First-principles data

According to LDA, a free-standing 2D crystal of ordered GaTe$_{0.5}$Se$_{0.5}$ [P$\bar{3}$m1] (2L) has an ionization potential of 4.9 eV.

At the r²SCAN level, a neutral O vacancy (V$_\text{O}$) (next to 2 Ga) in Sc$_2$InGaO$_6$ [Cm] (calculated in a cell of 30 atoms) shows a mean outward shift of the defect site's first shell of neighbours of -0.348 Å and a largest shift of a host atom of 0.398 Å.